{"formula": "substitutional nitrogen impurity (N_O) in amorphous In-Ga-Zn-O of composition In:Ga:Zn = 1:3:2", "case": "where the host O had bonds of 1.84 Å to Ga, 1.89 Å to Zn and 2.16 Å to In", "xc": "DD-PBE0", "remark": "a learned potential made the glass; not checked against measurements, and a related check on crystals missed; a single hole may be bound too weakly; one site in one model; may include the glass's own relaxation", "effective Hubbard correlation energy U of the defect [eV]": 0.82}
{"formula": "amorphous In-Ga-Zn oxide (In:Ga:Zn = 3:1:2)", "case": "O atom (bonded to 1 Ga and 2 Zn; to 1 In, 1 Ga and 2 Zn without the defect; 3.08 Å from the defect) at an O vacancy (charge 0; the missing O was bonded to 1 In, 1 Ga and 2 Zn; nearest metals In at 1.4 Å, Zn at 1.8 Å, Zn at 2.6 Å, Ga at 3.0 Å and Ga at 3.6 Å)", "xc": "HSE06 on r2SCAN geometries", "remark": "such values missed their lab check; a learned potential made the glass", "¹⁷O C_Q [MHz]": 4.72}
{"formula": "surface reaction CH3NH2_ads → CH2NH2_ads + H_ads on NiSi(111), Ni/Si termination", "xc": "harmonic transition-state theory on rev-vdW-DF2", "remark": "this method missed its lab check on barriers; a much lower path may exist", "log10 of the rate constant of the forward reaction in s⁻¹ at 200 °C": -3.2, "log10 of the rate constant of the forward reaction in s⁻¹ at 300 °C": -0.3, "log10 of the rate constant of the forward reaction in s⁻¹ at 400 °C": 1.9, "log10(k_rev/s⁻¹) at 300 °C, per site at unit coverages": -2.2, "log10 of the reactive sticking probability at 300 °C": -4.9}
{"formula": "(2×1)-reconstructed Si(100) carrying one Cl on every dimer atom", "case": "etch step (*Ge)2(*GeCl)SiCl → the surface without it + SiCl2(g) (SiCl2 leaving, with its neighbour's Cl; Ge in place of three of the site's Si neighbours), cell area 1.18 nm²", "xc": "r2SCAN+rVV10", "remark": "not checked against measurements; for the first to leave a perfect terrace", "surface reaction energy before product desorption [eV]": 3.75}
{"formula": "cubic germanium", "sg": "#227", "case": "pulled along [100] under a steady isostatic pressure of 4 GPa, otherwise free to deform, stress and strain zeroed after pressurization", "xc": "r2SCAN meta-GGA", "true stress at 15% tensile strain [GPa]": 16.1, "true stress at 17.5% tensile strain [GPa]": 17.7, "true stress at 20% tensile strain [GPa]": 19.1, "true stress at 22.5% tensile strain [GPa]": 20.2, "true stress at 25% tensile strain [GPa]": 20.6, "true stress at 27.5% tensile strain [GPa]": 20.0}
{"formula": "YI2 → YI + I (gas phase)", "xc": "r2SCAN-D4//ωB97X-D3(BJ)", "remark": "not checked against measurements", "bond dissociation energy at 0 K [eV]": 4.01}
{"formula": "amorphous In-Ga-Zn oxide (In:Ga:Zn = 10:1:1)", "case": "O atom (neighbours In at 2.17 Å (which has 6 O), In at 2.23 Å (5 O), In at 2.23 Å (5 O), In at 2.27 Å (6 O)), defect-free, quenched sample 4", "xc": "r2SCAN meta-GGA", "remark": "not checked against measurements; a learned potential made the glass", "initial-state O 1s core-level binding energy shift relative to the O average in the defect-free film [eV]": -0.40}
{"formula": "Cu (111), bare", "case": "reaction Ru(tmm)(CO)3 → Ru(tmm)(CO)2* + CO* (Ru(tmm)(CO)3 = tricarbonyl(trimethylenemethane)ruthenium) at a full inhibitor layer of trichloro(propyl)silane (bound by Si(nPr)Cl3 → SiC3H7Cl2* + Cl*; 2.0 per nm²), less one molecule per cell,, supercell area of 1.48 nm²", "xc": "r2SCAN+rVV10", "remark": "not checked against measurements; the inhibitors move aside, over an unknown barrier", "reaction energy from the separated reactants to the adsorbed products [eV]": -1.43}
{"formula": "reaction CH2CCH2* + O* → CH2CCH* + OH* on the Mo(321) surface", "xc": "rev-vdW-DF2", "C–H distance in the transition state, breaking bond [angstrom]": 1.44, "H-O bond length in the transition state (forming bond) [angstrom]": 1.29, "modulus of the imaginary harmonic frequency of the transition structure on a rigid slab [cm⁻¹]": 1546, "net Bader charge of the adsorbate at the transition state [e]": -2.24, "ZPVE correction to the forward barrier height [eV]": -0.12}
{"formula": "electron-impact ion-pair formation from gas-phase C2HF yielding CF⁺ and CH⁻", "case": "parent molecule: fluoroacetylene", "xc": "PBE0-D3(BJ)//ωB97X-D3(BJ)", "remark": "not checked against measurements", "0 K thermochemical limit for the reaction [eV]": 15.64}
{"formula": "wurtzite GaN", "sg": "P63mc", "case": "vacancy of Ga next to interstitial H, net spin 1 μB at charge +1 and 2 μB at charge 0", "xc": "r2SCAN meta-GGA", "remark": "the spin is unsure; may be a broken-symmetry spin state; such energies were too low in their lab check", "vertical transition energy for radiative electron capture, initial charge state +1 [eV]": 1.95, "E_opt (vertical), hole photoionization to the valence band from charge +1 [eV]": 0.42}
{"formula": "gas-phase dissociative electron attachment e⁻ + InMe(CF3) → InMe⁻ + CF3", "xc": "B2GP-PLYP-D3(BJ)//ωB97X-D3(BJ)", "remark": "not checked against measurements", "0 K thermochemical limit for the reaction [eV]": 0.99}
{"formula": "Al0.67Sc0.33N (wurtzite), Ti content 6.25% of cation sites, compensating cation vacancies 2.08% of cation sites", "case": "cell and ions relaxed to zero stress, single Al28Sc16Ti3N48 SQS cell", "xc": "r2SCAN+rVV10", "static dielectric constant in the c-plane, strain-clamped": 10.12, "static dielectric tensor component ε33 at fixed strain": 17.54}
{"formula": "bare Ru(0001)", "case": "reaction [C2H5O]* + Hf(NMe2)4 → NMe2* + [C2H5O]Hf(NMe2)3 (Hf(NMe2)4 = tetrakis(dimethylamido)hafnium) at a full inhibitor layer of ethanol (bound by EtOH → C2H5O* + ½ H2; 5.7 per nm²), less one molecule per cell,, 1.57 nm² cell, gas at 10 Pa", "xc": "transition-state theory on r2SCAN+rVV10", "remark": "not checked against measurements; from a constrained structure, not a true saddle; the top may be a constrained point on the way into the layer; with estimated vibrations", "log10 A (s⁻¹), reaction from the adsorbed state, 250 °C": 8.6, "log10 of the forward rate constant from the adsorbed state (s⁻¹) at 250 °C": -2.3}
{"formula": "gas-phase reaction B(NEtMe)3 + H2O → B(NEtMe)2(OH) + HNEtMe", "xc": "transition-state theory on CCSD(T)//PBE0-D3(BJ)", "remark": "not checked against measurements; the barrier from the reactants' complex may be much higher", "log10 of the pseudo-first-order rate constant in s⁻¹ at 100 Pa of co-reactant and 200 °C": -9.2, "log10 of the pseudo-first-order rate constant in s⁻¹ at 100 Pa of co-reactant and 300 °C": -7.1, "log10 of the pseudo-first-order rate constant in s⁻¹ at 100 Pa of co-reactant and 400 °C": -5.7}
{"formula": "2H-molybdenum(IV) selenide", "case": "sulfur atom occupying a selenium lattice site (S(Se))", "xc": "r2SCAN+rVV10", "Bader charge of the S atom in charge state 0 [e]": -0.73}
{"formula": "elementary step SiF2N(CH3)2* → N(CH3)2* + SiF2* on Si-terminated PtSi(011) (b < a < c setting)", "xc": "harmonic transition-state theory on RPBE//rev-vdW-DF2", "log10 of the rate constant of the forward reaction in s⁻¹ at 200 °C": 6.7, "log10 of the rate constant of the forward reaction in s⁻¹ at 300 °C": 7.8, "log10 of the rate constant of the forward reaction in s⁻¹ at 400 °C": 8.7, "log10(k_rev/s⁻¹) at 300 °C, per site at unit coverages": 5.3}
{"formula": "Si0.5Ge0.5(100)(2×1) at 1 ML Cl coverage (one Cl on each dimer atom)", "case": "reaction Si2H6 → SiH2(SiH3)* + H* (opening one of the surface's Si-Ge bonds), supercell area of 1.22 nm²", "xc": "ωB97M-V//r2SCAN+rVV10", "remark": "r2SCAN+rVV10 missed its lab check on barriers; a lower path may exist; a lower, reacted state exists; one random arrangement of the alloy", "Ea from the adsorbed state [eV]": 1.93}
{"formula": "dissociative electron ionisation of an isolated SeOF3 molecule giving neutral SeOF2, F⁺ and 2 outgoing electrons", "xc": "ωB97M-V//ωB97X-D3(BJ)", "remark": "not checked against measurements", "0 K thermochemical limit for the reaction [eV]": 18.27}
{"formula": "C", "sg": "Fd-3m", "case": "Fe on C's site", "xc": "DD-RSH-CAM", "remark": "this method missed its lab check", "most positive stable charge [e]": 1, "lowest thermodynamically stable charge state [e]": -1}
{"formula": "OH-terminated amorphous HfO2 (6.7 OH nm⁻²)", "case": "reaction O-H* + Hf(MeCp)2Me2 → O-Hf(MeCp)2Me* + CH4 (Hf(MeCp)2Me2 = dimethylbis(methylcyclopentadienyl)hafnium), cell footprint 1.19 nm², gas pressure set to 10 Pa", "xc": "transition-state theory on r2SCAN+rVV10", "remark": "this method missed its lab check on sticking probabilities; a higher saddle may lie on the way; an approximate top, which may be no true saddle; one patch of a glass that a learned potential made", "log10 of the reverse rate constant in s⁻¹ at 250 °C": -10.8, "log10 of the reaction probability at 250 °C": -2.5}
{"formula": "rhombohedral lead zirconate titanate 50/50", "sg": "#160", "case": "interstitial hydrogen atom (H(i))", "xc": "DD-RSH-CAM", "remark": "a lower state may be missing; this method missed its lab check on levels", "spectral width of the emission at T = 300 K (h⁺ capture, initial q = 0) [eV]": 0.72}
{"formula": "gas-phase reaction ZnH(NEt2) → ZnH + NEt2", "xc": "ωB97M-V//PBE0-D3(BJ)", "remark": "not checked against measurements; unsure, as CCSD(T) disagrees", "bond dissociation enthalpy, ΔH_298 [kJ mol⁻¹]": 298.3, "reaction free energy at 298 K and 1 bar [kJ mol⁻¹]": 249, "reaction free energy at 500 K and 1 bar [kJ mol⁻¹]": 216, "reaction free energy at 700 K and 1 bar [kJ mol⁻¹]": 184}
{"formula": "vacant O site near the boundary between non-crystalline SiO2 and non-crystalline InGaZnO4 (model 2)", "case": "with the Fermi level at the a-InGaZnO4 VBM and O2 molecules as reference state, 4.4 Å into a-SiO2 from interface 1, 2 silicon neighbors", "xc": "HSE06 hybrid DFT", "remark": "one site in one model; a nearby site is lower; a lower state of another sort isn't counted; not converged with the cell's size; not checked against measurements", "formation energy (q = +2) [eV]": 2.08}
{"formula": "trigonal yttrium oxide fluoride", "case": "magnesium atom occupying an yttrium lattice site (Mg(Y)), chemical potentials referenced to the elemental phases", "xc": "rev-vdW-DF2 with HSE06 band edges", "remark": "not checked against measurements", "defect formation energy at mid-gap [eV]": 3.65, "favored charge state for the Fermi level at the gap center [e]": -1}
{"formula": "8-formula-unit anatase TiO2 cell containing 2 Al_Ti and 2 F_O", "case": "most favorable arrangement found, P2221 symmetry, no external stress", "xc": "r2SCAN+rVV10", "remark": "not checked against measurements", "average bond length dav of Ti [angstrom]": 1.933, "minimum bond length around Ti [angstrom]": 1.875, "Ti effective coordination number": 5.7, "greatest distance of any Ti atom from its ideal site [angstrom]": 0.12, "average bond length dav of Al [angstrom]": 1.868, "minimum bond length around Al [angstrom]": 1.824}
{"formula": "cubic gallium monoarsenide", "sg": "#216", "case": "under uniaxial compression along [100], all other stress components relaxed", "xc": "r2SCAN meta-GGA", "compressive Cauchy stress at a compressive strain of 24% [GPa]": 9.56, "compressive Cauchy stress at a compressive strain of 26% [GPa]": 9.45, "compressive Cauchy stress at a compressive strain of 28% [GPa]": 9.24}
{"formula": "Al at an W site in a-W4N", "case": "average over sites", "xc": "r2SCAN meta-GGA", "remark": "not checked against measurements; a learned potential made the glass; sites were chosen for an easy hop of the host's atom", "binding energy with an adjacent tungsten vacancy, positive when binding is favorable [eV]": 0.20, "hopping barrier to a neighbouring vacant W site [eV]": 0.42, "ΔQ relative to W self-diffusion (ΔEm − Eb, vacancy mechanism, Eb > 0 for attraction) [eV]": -0.64}
{"formula": "amorphous InGaZnO4 generated with a cooling rate of 270 K/ps", "case": "In atom (with a share of the trapped electrons; neighbours O at 2.15, 2.22 and 2.33 Å; nearest metal Zn at 3.01 Å; 2.03 Å from the defect) at an O vacancy holding one H (charge -1; as H on metal; the missing O was bonded to 2 In and 1 Ga; nearest metals Zn at 1.7 Å, In at 2.0 Å, In at 2.5 Å, Zn at 3.0 Å and Ga at 3.5 Å)", "xc": "LAK ΔSCF on r2SCAN geometries", "remark": "not checked against measurements; a learned potential made the glass; it may ionize in a larger cell; metals trap two of the electrons, and in HSE06 such forms are almost never as stable as charge +1; without the cell's charged background, about 0.2 eV higher per unit of positive charge", "In 3d core-level binding energy shift relative to the In average in the defect-free film [eV]": -1.00}
{"formula": "hydrogenated amorphous silicon nitride (SiN:H) with 20% H (modelled as Si44N62H26)", "case": "reaction Si-H + CH3OH → Si-OCH3 + H2 of one molecule with one Si-H bond, at one 1.47 Å bond picked as typical, with the attacked Si bonded to H at 1.47, N at 1.69, N at 1.70 and N at 1.71 Å, and the leaving H to 1 Si", "xc": "transition-state theory on r2SCAN+rVV10", "remark": "not checked against measurements; the glass is a bond-switching model; may be several orders of magnitude too high; no tunnelling or back reaction", "log10(k/s⁻¹) at 25 °C, with the molecule already next to the bond": -32.9, "lg r at 25 °C (reaction frequency r per bond in s⁻¹, gas uptake equilibrated at 1 bar)": -32.9}
{"formula": "zinc-blende AlAs", "sg": "F-43m", "case": "Be on Al's site", "xc": "r2SCAN with HSE06 band edges + a hydrogenic model with r2SCAN's band mass", "remark": "this method missed its lab check", "acceptor level (−/0) above Ev [eV]": 0.10, "acceptor level (−/0) below Ec [eV]": 1.99}
{"formula": "a-InGaZnO (In:Ga:Zn = 3:1:1)", "case": "O atom (of a hydroxyl; neighbours In at 2.24 Å (which has 5 O), In at 2.33 Å (6 O), In at 2.37 Å (6 O), Zn at 2.49 Å (5 O); H at 0.972 Å; 0.97 Å from the defect) at interstitial H (charge +1; as a hydroxyl; nearest metals Zn at 2.5 Å, In at 2.7 Å, Zn at 2.7 Å, In at 2.8 Å and Zn at 2.8 Å)", "xc": "r2SCAN ΔSCF", "remark": "a learned potential made the glass; without the cell's charged background, about 0.2 eV higher per unit of positive charge", "O 1s core-level binding energy shift relative to the O average in the defect-free film [eV]": 1.15}